Simulation summary

compound, system, method, remark, Zn 2p XPS binding energy shift vs. the mean over Zn atoms in the defect-free film [eV]
a-InGaZnO (In:Ga:Zn = 2:1:1), "Zn atom (neighbours O at 1.97, 2.01, 2.03 and 2.49 Å; H at 1.66 Å; nearest metal Zn at 3.04 Å; 1.66 Å from the defect) at an O vacancy holding two H (charge 0; as two H on metals; the missing O was bonded to 1 In, 1 Ga and 2 Zn; nearest metals In at 1.9 Å, Ga at 2.0 Å, Zn at 2.1 Å, Zn at 2.2 Å and Zn at 3.6 Å)", r²SCAN ΔSCF, not checked against measurements; a learned potential made the glass, 0.17